Calculated properties

Q: What does WC give for ordered Cd₀.₅Zn₀.₅O (#8) (started as Cm (form 2))?
A: The energy relative to the Cm phase (form 1) is -6.09 meV atom⁻¹.

Task: estimate the LAK result for Al1 Ga1 In1 Sb3 (#44) (remark: doubtful: it includes the strain energy of another functional's geometry).
Answer: energy relative to the Cm phase (form 1) 0.220 meV atom⁻¹